Computed values

1. GeB4O7 in Pmn2_1: r2SCAN isochoric specific heat at 298 K 0.670 J/(g K)
2. AgGaSeS in Cc: r2SCAN (remark: signs depend on the cell's orientation) electrons' part of the Pockels coefficient (r51) 2.31 pm/V, electrons' part of the Pockels coefficient (r42) -2.12 pm/V, electrons' part of the Pockels coefficient (r13) 2.21 pm/V, electrons' part of the Pockels coefficient (r23) -2.04 pm/V, electrons' part of the Pockels coefficient (r53) 0.68 pm/V, electrons' part of the Pockels coefficient (r31) 0.64 pm/V
3. Gd2Pd2O5 in P4_2/m, 300 K: r2SCAN frequency below which heat is carried in 100 nm grains (50%) 70 cm-1, frequency below which heat is carried in 100 nm grains (90%) 224 cm-1
4. Na2CuAs in Cmcm: r2SCAN + SOC (remark: The undoped crystal's own electrons and holes change the coefficient by 10 μV/K or more up to 10¹⁹ per cm³ at 900 K, and the second set's often at heavier doping and lower temperature too. Those values hang on the gap, and on giving electrons and holes the same relaxation time. r2SCAN usually makes a gap too narrow. HSE06 gives these bands a gap of 1.27 eV) undoped carriers of each sign (600 K) 1.7e+16 per cm³, undoped carriers of each sign (900 K) 6.1e+17 per cm³
5. NiU3O10 in P-1, 600 K: r2SCAN+U frequency below which heat is carried in 100 nm grains (50%) 62 cm-1, frequency below which heat is carried in 100 nm grains (90%) 450 cm-1
6. ordered In0.25Ga0.75Sb in P-43m: r2SCAN+rVV10 mean linear thermal expansion (1000 K) 7.0 ppm/K, mean linear thermal expansion (1300 K) 7.0 ppm/K
7. Rh2(SeO3)3 in P63/m, at 300 K: r2SCAN frequency below which heat is carried (50%) 42 cm-1, frequency below which heat is carried (90%) 94 cm-1
8. SrSc2O4 in Fd-3m, valence-band holes: r2SCAN + SOC Seebeck coefficient at 600 K (doping 1e+18 per cm³) 805 μV/K, Seebeck coefficient at 600 K (doping 1e+19 per cm³) 607 μV/K, Seebeck coefficient at 600 K (doping 1e+20 per cm³) 409 μV/K, Seebeck coefficient at 600 K (doping 1e+21 per cm³) 213 μV/K